[hybrid DFT (HSE06)] La4ZnMgN4 (Cmmm, #65): compression modulus = 100 GPa